Simulation summary

[r2SCAN+rVV10] cubic BaPd4Bi12 [Im-3]: density = 10.45 g/cm³, formation energy with respect to competing phases = 6 meV per atom, cohesive energy of the solid = 3.27 eV/atom, DOS(E_F) = 0.57 per eV per atom
[r2SCAN+U+rVV10] fingerite (Cu11V6O26): density = 4.89 g/cm³, formation energy with respect to competing phases = 8 meV per atom [observed: density = 4.776 g/cm³ (fingerite, from X-ray cell)]
[r2SCAN+rVV10] Sr2Bi2Se5 [Pnma]: density = 6.21 g/cm³, formation energy with respect to competing phases = 35 meV per atom, cohesive energy of the solid = 3.77 eV/atom
[r2SCAN+rVV10] tetragonal lanthanum monoantimonide [P4/mmm]: density = 7.22 g/cm³, formation energy with respect to competing phases = 285 meV per atom, cohesive energy of the solid = 4.75 eV/atom, DOS(E_F) = 0.34 per eV per atom [observed: LaSb (Fm-3m): cohesive energy = 913 kJ/mol, or 4.73 eV per atom (heats of formation)]
[r²SCAN] GdB2 [P6/mmm]: density = 7.96 g/cm³, formation energy with respect to competing phases = 64 meV per atom, cohesive energy of the solid = 5.99 eV/atom, DOS(E_F) = 0.42 per eV per atom [observed: density = 7.92 g/cm³ (hexagonal)]
[r²SCAN] NaLaPdO3 [P-1]: density = 6.02 g/cm³, formation energy with respect to competing phases = 156 meV per atom, cohesive energy of the solid = 4.97 eV/atom
[r²SCAN] cubic Li2PtAl [F-43m]: density = 7.21 g/cm³, formation energy with respect to competing phases = -17 meV per atom, cohesive energy of the solid = 3.83 eV/atom, DOS(E_F) = 0.33 per eV per atom
[r²SCAN] tetragonal Hf3OsCu2 [P4/mmm]: density = 13.99 g/cm³, cohesive energy of the solid = 6.16 eV/atom, DOS(E_F) = 0.597 per eV per atom
[r²SCAN] monoclinic YAl3O6 [C2/c]: density = 4.14 g/cm³, formation energy with respect to competing phases = 42 meV per atom, cohesive energy of the solid = 6.64 eV/atom
[r²SCAN] monoclinic ScSbO4 [P2/c]: density = 5.48 g/cm³, formation energy with respect to competing phases = -87 meV per atom, cohesive energy of the solid = 5.55 eV/atom
[r²SCAN] orthorhombic Ti3SnO [Cmcm]: density = 6.24 g/cm³, formation energy with respect to competing phases = 59 meV per atom, cohesive energy of the solid = 5.34 eV/atom, DOS(E_F) = 0.69 per eV per atom
[r2SCAN+rVV10] orthorhombic CoNb4Te4 [Pbam]: density = 6.68 g/cm³, formation energy with respect to competing phases = -19 meV per atom, cohesive energy of the solid = 5.16 eV/atom, DOS(E_F) = 0.48 per eV per atom
[r2SCAN+rVV10] orthorhombic LiGeON [Pca21]: density = 4.23 g/cm³, formation energy with respect to competing phases = -12 meV per atom, cohesive energy of the solid = 4.69 eV/atom
[r²SCAN] hexagonal Co2Ge [P63/mmc], no spin: density = 9.45 g/cm³, cohesive energy of the solid = 4.32 eV/atom, DOS(E_F) = 0.867 per eV per atom [observed: Co2Ge (hexagonal, P63/mmc): density = 8.91 g/cm³ (theoretical)]
[r²SCAN] orthorhombic ScHf3N4 [Cmmm]: density = 11.48 g/cm³, formation energy with respect to competing phases = 8 meV per atom, cohesive energy of the solid = 7.29 eV/atom, DOS(E_F) = 0.27 per eV per atom
[r²SCAN] NaLaSe2 [R-3m]: density = 4.66 g/cm³, formation energy with respect to competing phases = -61 meV per atom, cohesive energy of the solid = 4.55 eV/atom
[r²SCAN] monoclinic Hf3CoGe3 [C2/m]: density = 11.43 g/cm³, formation energy with respect to competing phases = 4 meV per atom, cohesive energy of the solid = 5.73 eV/atom, DOS(E_F) = 0.39 per eV per atom
[r²SCAN] tetragonal bismuth oxyselenide [I4/mmm]: density = 9.42 g/cm³, formation energy with respect to competing phases = -49 meV per atom, cohesive energy of the solid = 3.58 eV/atom
[r2SCAN+rVV10] monoclinic chromium tritelluride [P21/c]: density = 6.18 g/cm³, formation energy with respect to competing phases = 2 meV per atom, cohesive energy of the solid = 3.10 eV/atom
[r²SCAN] orthorhombic CaLaCuSi3 [Fmmm]: density = 4.34 g/cm³, formation energy with respect to competing phases = 1 meV per atom, cohesive energy of the solid = 4.67 eV/atom, DOS(E_F) = 0.40 per eV per atom
[optB86b-vdW] tetragonal Ta2Se [P4/nmm]: density = 12.93 g/cm³, formation energy with respect to competing phases = -10 meV per atom, DOS(E_F) = 0.65 per eV per atom
[r2SCAN+rVV10] orthorhombic La2Zn5Sn [Amm2]: density = 7.15 g/cm³, formation energy with respect to competing phases = 70 meV per atom, cohesive energy of the solid = 3.00 eV/atom, DOS(E_F) = 0.32 per eV per atom
[r²SCAN] monoclinic Ga2Si2O7 [P21/c]: density = 4.23 g/cm³, formation energy with respect to competing phases = 32 meV per atom, cohesive energy of the solid = 5.70 eV/atom
[r²SCAN] rhombohedral Ti2Nb2C3 [R-3m]: density = 6.35 g/cm³, formation energy with respect to competing phases = -4 meV per atom, cohesive energy of the solid = 7.26 eV/atom, DOS(E_F) = 0.22 per eV per atom
[r2SCAN+U+rVV10] rhombohedral chromium trichloride: density = 2.96 g/cm³, formation energy with respect to competing phases = -293 meV per atom [observed: CrCl3 (phase not stated): density = 2.8 g/cm³]
[r²SCAN] cubic Co10SnB3 [Fm-3m]: density = 8.59 g/cm³, formation energy with respect to competing phases = 81 meV per atom, cohesive energy of the solid = 4.98 eV/atom, DOS(E_F) = 0.95 per eV per atom
[r2SCAN+rVV10] trigonal discandium carbide [P-3m1]: density = 3.15 g/cm³, formation energy with respect to competing phases = 27 meV per atom, cohesive energy of the solid = 5.94 eV/atom, DOS(E_F) = 0.44 per eV per atom
[r²SCAN] monoclinic Ba2La2O5 [C2/m]: density = 5.94 g/cm³, formation energy with respect to competing phases = 23 meV per atom, cohesive energy of the solid = 6.16 eV/atom
[r²SCAN] Ir8SiAs23 [Pm]: density = 8.89 g/cm³, formation energy with respect to competing phases = 18 meV per atom, cohesive energy of the solid = 4.47 eV/atom, DOS(E_F) = 0.16 per eV per atom
[r²SCAN] orthorhombic Fe2Ni5Ga [Fmmm]: density = 8.82 g/cm³, formation energy with respect to competing phases = 30 meV per atom, cohesive energy of the solid = 4.60 eV/atom, DOS(E_F) = 0.61 per eV per atom
[r²SCAN] rhombohedral Mg8Au6Al [R-3]: density = 7.94 g/cm³, formation energy with respect to competing phases = 13 meV per atom, cohesive energy of the solid = 3.06 eV/atom, DOS(E_F) = 0.35 per eV per atom
[r²SCAN] orthorhombic Rh2ZnB [Cmcm]: density = 9.90 g/cm³, formation energy with respect to competing phases = -18 meV per atom, cohesive energy of the solid = 5.12 eV/atom, DOS(E_F) = 0.34 per eV per atom